First-principles data

MS-PBEl run on CaYPd6Au4 (Immm) (remark: doubtful: the cell and its end members may not have kept one structure) finished: mixing energy relative to CaPd3Au2 and YPd3Au2 in the P6/mmm structure = -2.240 meV per atom